zinc indium tin oxide (ZnIn₂SnO₆) (R3), +2.4% [0001] uniaxial strain, lateral dimensions fixed by PBEsol (remark: doubtful) → static relative permittivity 15.7
brownmillerite-type Ca₂Al₂O₅ by PBEsol → static relative permittivity 12.3
Bi₂GeO₅ (Cmc2₁), -0.75% equibiaxial strain in (100) by r²SCAN → static relative permittivity 32.9
cesium magnesium hydride (Cs₂MgH₄) (I4/mmm) by r²SCAN → static relative permittivity 9.2
InOF (P2₁/c) by PBEsol (remark: doubtful) → static relative permittivity 12.9
tetragonal BaO₂ (I4/mmm), sheared by +3.6% between the [001] and [110] axes by PBEsol → static relative permittivity 16.2; vs measured: unstrained BaO2 (C11, I4/mmm): static permittivity 10.7 (at 2 MHz)
LiYAuAl intermetallic (F4̄3m) by PBEsol (remark: doubtful) → static relative permittivity 26.9
rubidium gold chloride (Rb₄AuCl₃) (Pm3̄m) by PBEsol → static relative permittivity 5.9
Zn₇Se₄S₂Te (Cm) by PBEsol (remark: doubtful) → static relative permittivity 10.3
BaSrCa2As2O (I4mm) by PBEsol (remark: doubtful) → static relative permittivity 22.6
MgLa₂SiO₆ (I4/m), -2.4% equibiaxial strain in (001) by r²SCAN → static relative permittivity 22.2
ordered Mg₀.₂₅Zn₀.₇₅O (P4̄m2) by PBEsol (remark: doubtful) → static relative permittivity 8.9
α-PbBiVO₅, under 2.5 GPa by r²SCAN → static relative permittivity 27.7
K₂CaIBr₃ (Cm) by PBEsol → static relative permittivity 7.7
MgGeP₂O₈ (C2/m), [001] axis strained uniaxially by +2% by r²SCAN → static relative permittivity 9.1
layered LiNbO₂, -2% equibiaxial strain in (101̄0) by r²SCAN → static relative permittivity 13.9
Al2Se2Te (I41md), -4.5% uniaxial strain along [100] by PBEsol → static relative permittivity 8.9
magnesium tin arsenide (MgSnAs₂) (Pna2₁) by PBEsol (remark: doubtful) → static relative permittivity 13.8
half-Heusler TaIrGe, +1% equibiaxial strain in (110) by r²SCAN → static relative permittivity 24.4
ordered CaSi₀.₅Ge₁.₅O₅ (P1̄) by PBEsol → static relative permittivity 11.8
MgIn₂SeS₃ (P1) by PBEsol → static relative permittivity 9.1
calcium zinc selenide (CaZn₄Se₅) (I4̄m2) by r²SCAN → static relative permittivity 9.5
ordered MgS₀.₈Te₀.₂ (I4̄m2) by PBEsol → static relative permittivity 7.2
KRbH2F4 (I422), at 4 GPa by r²SCAN → static relative permittivity 5.4
K6OPo2 (P-3m1) by r²SCAN → static relative permittivity 8.7
SrCaBi2O6 (R3), -0.75% biaxial strain in the (10-10) plane by PBEsol → static relative permittivity 20.3
CsGeF₃ (P2₁/m) by PBEsol → static relative permittivity 5.9
ordered Mg₀.₅Zn₀.₅S₀.₅Se₀.₅ (R3m), +3% equibiaxial strain in (101̄0) by PBEsol (remark: doubtful) → static relative permittivity 9.0
lead titanium tin oxide (PbTi₂SnO₆) (R3m) by r²SCAN → static relative permittivity 97.9
ordered Sr₂PCl₀.₅Br₀.₅ (P2/m) by r²SCAN+D3(BJ)-ATM → static relative permittivity 11.5
barium yttrium gold oxide (Ba₂YAuO₆) (Fm3̄m) by PBEsol → static relative permittivity 20.5
lead titanium oxide (PbTiO₃) (P2₁/m), +3% biaxial (100) strain at constant perpendicular cell length by PBEsol → static relative permittivity 31.2; vs measured: unstrained PbTiO3 (perovskite, P4mm): static permittivity 190 (practical ceramic, possibly modified)